First-principles data

AM05 run on Hg1 Na4 P2 (R3̄m, No. 166), C_P, 1-in-8 replacement (remark: doubtful: it includes the strain energy of another functional's geometry) finished: energy of substitution = 4.56 eV
DFT (PBEsol) run on (112̄0)-oriented ordered In₀.₅Al₀.₅P₀.₅As₀.₅ surface (R3m, No. 160), 4.1 Å thick finished: γ_surf = 0.56 J m⁻²
DFT (PBE) run on zirconium sulfocarbide MAX phase (P6₃/mmc, No. 194), neutral Zr_C, 32-atom simulation cell finished: density of states within about 0.4 eV of the Fermi energy = 0.332 states/eV per atom
DFT (PBE) run on (112̄0)-oriented yttrium monoaluminate surface (R3̄c, No. 167), 5.3 Å thick finished: electron affinity = 2.31 eV